gas-phase reaction RuBr3 + NH3 → RuBr2(NH2) + HBr
functional: transition-state theory on PBE0-D3(BJ)
remark: not checked against measurements; the saddle lies below the separated products; a ground state's spin is unsure; the products need a change of spin; the barrier from the reactants' complex may be much higher
log10 of the rate per molecule in s⁻¹ under 100 Pa of the co-reactant (200 °C): -3.0
log10 of the rate per molecule in s⁻¹ under 100 Pa of the co-reactant (300 °C): -1.9
log10 of the rate per molecule in s⁻¹ under 100 Pa of the co-reactant (400 °C): -1.1

gas-phase reaction In(OiPr)3 + H2S → In(OiPr)2(SH) + iPrOH
functional: transition-state theory on PBE0-D3(BJ)
remark: not checked against measurements; the reactants first form a complex; the barrier from the reactants' complex may be much higher; at the collision or kT/h limit
log10 of the rate per molecule in s⁻¹ under 100 Pa of the co-reactant (200 °C): 6.8

the gas-phase reaction ZrCp2Cl2 + HF → ZrCpFCl2 + CpH
functional: transition-state theory on r²SCAN-D4//PBE0-D3(BJ)
remark: not checked against measurements; the barrier from the reactants' complex may be much higher
log10 of the rate per molecule in s⁻¹ under 100 Pa of the co-reactant (200 °C): -4.6
log10 of the rate per molecule in s⁻¹ under 100 Pa of the co-reactant (300 °C): -3.3
log10 of the rate per molecule in s⁻¹ under 100 Pa of the co-reactant (400 °C): -2.5

gas-phase reaction Ti(C5Me5)(OMe)3 + HF → Ti(C5Me5)F(OMe)2 + MeOH
functional: transition-state theory on PBE0-D3(BJ)
remark: not checked against measurements; the reactants first form a complex; the barrier from the reactants' complex may be much higher
log10 of the rate per molecule in s⁻¹ under 100 Pa of the co-reactant (200 °C): 4.2
log10 of the rate per molecule in s⁻¹ under 100 Pa of the co-reactant (300 °C): 3.8
log10 of the rate per molecule in s⁻¹ under 100 Pa of the co-reactant (400 °C): 3.6

gas-phase reaction ZrBr4 + HF → ZrFBr3 + HBr
functional: transition-state theory on PBE0-D3(BJ)
remark: not checked against measurements; the barrier from the reactants' complex may be much higher
log10 of the rate per molecule in s⁻¹ under 100 Pa of the co-reactant (200 °C): 3.1
log10 of the rate per molecule in s⁻¹ under 100 Pa of the co-reactant (300 °C): 3.2
log10 of the rate per molecule in s⁻¹ under 100 Pa of the co-reactant (400 °C): 3.3

gas-phase reaction VCl4 + HF → VFCl3 + HCl
functional: transition-state theory on r²SCAN-D4//PBE0-D3(BJ)
remark: not checked against measurements; the barrier from the reactants' complex may be much higher
log10 of the rate per molecule in s⁻¹ under 100 Pa of the co-reactant (200 °C): -0.2
log10 of the rate per molecule in s⁻¹ under 100 Pa of the co-reactant (300 °C): 0.4
log10 of the rate per molecule in s⁻¹ under 100 Pa of the co-reactant (400 °C): 0.8

the gas-phase reaction TaF5 + H2S → TaF4(SH) + HF
functional: transition-state theory on ωB97M(2)//PBE0-D3(BJ)
remark: not checked against measurements; the saddle lies below the separated products; the barrier from the reactants' complex may be much higher
log10 of the rate per molecule in s⁻¹ under 100 Pa of the co-reactant (200 °C): -1.5
log10 of the rate per molecule in s⁻¹ under 100 Pa of the co-reactant (300 °C): -0.8
log10 of the rate per molecule in s⁻¹ under 100 Pa of the co-reactant (400 °C): -0.2

gas-phase reaction SiEt4 + H2S → SiEt3(SH) + C2H6
functional: transition-state theory on ωB97M(2)//PBE0-D3(BJ)
remark: not checked against measurements; the barrier from the reactants' complex may be much higher
log10 of the rate per molecule in s⁻¹ under 100 Pa of the co-reactant (200 °C): -21.2
log10 of the rate per molecule in s⁻¹ under 100 Pa of the co-reactant (300 °C): -17.0
log10 of the rate per molecule in s⁻¹ under 100 Pa of the co-reactant (400 °C): -14.0

the gas-phase reaction WCp2H2 + NH3 → WCpH2(NH2) + CpH
functional: transition-state theory on PBE0-D3(BJ)
remark: not checked against measurements; the saddle lies below the separated products; the barrier from the reactants' complex may be much higher
log10 of the rate per molecule in s⁻¹ under 100 Pa of the co-reactant (200 °C): -17.1
log10 of the rate per molecule in s⁻¹ under 100 Pa of the co-reactant (300 °C): -13.7
log10 of the rate per molecule in s⁻¹ under 100 Pa of the co-reactant (400 °C): -11.2

gas-phase reaction Ir(Me-amd)(CO)2 + NH3 → Ir(NH2)(CO)2 + HMe-amd, Me-amd: N,N'-dimethylacetamidinato
functional: transition-state theory on PBE0-D3(BJ)
remark: not checked against measurements; the saddle lies below the separated products; the reactants first form a complex; the barrier from the reactants' complex may be much higher
log10 of the rate per molecule in s⁻¹ under 100 Pa of the co-reactant (200 °C): -4.6
log10 of the rate per molecule in s⁻¹ under 100 Pa of the co-reactant (300 °C): -2.2
log10 of the rate per molecule in s⁻¹ under 100 Pa of the co-reactant (400 °C): -0.6

gas-phase reaction In(acac)3 + HF → InF(acac)2 + Hacac, acac: acetylacetonato
functional: transition-state theory on ωB97M(2)//PBE0-D3(BJ)
remark: not checked against measurements; the saddle lies below the separated products; the barrier from the reactants' complex may be much higher
log10 of the rate per molecule in s⁻¹ under 100 Pa of the co-reactant (200 °C): 0.3
log10 of the rate per molecule in s⁻¹ under 100 Pa of the co-reactant (300 °C): 0.7
log10 of the rate per molecule in s⁻¹ under 100 Pa of the co-reactant (400 °C): 0.9

gas-phase reaction B(OiPr)3 + H2S → B(OiPr)2(SH) + iPrOH
functional: transition-state theory on PBE0-D3(BJ)
remark: not checked against measurements; the barrier from the reactants' complex may be much higher
log10 of the rate per molecule in s⁻¹ under 100 Pa of the co-reactant (200 °C): -9.2
log10 of the rate per molecule in s⁻¹ under 100 Pa of the co-reactant (300 °C): -7.2
log10 of the rate per molecule in s⁻¹ under 100 Pa of the co-reactant (400 °C): -5.8

gas-phase reaction NiCp2 + H2 → NiCpH + CpH
functional: transition-state theory on ωB97M(2)//PBE0-D3(BJ)
remark: not checked against measurements; oxidative addition wasn't searched
log10 of the rate per molecule in s⁻¹ under 100 Pa of the co-reactant (200 °C): -15.9
log10 of the rate per molecule in s⁻¹ under 100 Pa of the co-reactant (300 °C): -12.2
log10 of the rate per molecule in s⁻¹ under 100 Pa of the co-reactant (400 °C): -9.7

gas-phase reaction Mg(OiPr)2 + NH3 → Mg(NH2)(OiPr) + iPrOH
functional: transition-state theory on ωB97M(2)//PBE0-D3(BJ)
remark: not checked against measurements; the saddle lies below the separated products; the reactants first form a complex; the barrier from the reactants' complex may be much higher
log10 of the rate per molecule in s⁻¹ under 100 Pa of the co-reactant (200 °C): 2.5
log10 of the rate per molecule in s⁻¹ under 100 Pa of the co-reactant (300 °C): 3.7
log10 of the rate per molecule in s⁻¹ under 100 Pa of the co-reactant (400 °C): 4.5

the gas-phase reaction BCl3 + H2S → BCl2(SH) + HCl
functional: transition-state theory on PBE0-D3(BJ)
remark: not checked against measurements; the barrier from the reactants' complex may be much higher
log10 of the rate per molecule in s⁻¹ under 100 Pa of the co-reactant (200 °C): -4.6
log10 of the rate per molecule in s⁻¹ under 100 Pa of the co-reactant (300 °C): -3.3
log10 of the rate per molecule in s⁻¹ under 100 Pa of the co-reactant (400 °C): -2.3

gas-phase reaction MoO2F2 + SiH4 → MoO2HF + SiH3F
functional: transition-state theory on ωB97M(2)//PBE0-D3(BJ)
remark: not checked against measurements
log10 of the rate per molecule in s⁻¹ under 100 Pa of the co-reactant (200 °C): -4.5
log10 of the rate per molecule in s⁻¹ under 100 Pa of the co-reactant (300 °C): -3.2
log10 of the rate per molecule in s⁻¹ under 100 Pa of the co-reactant (400 °C): -2.3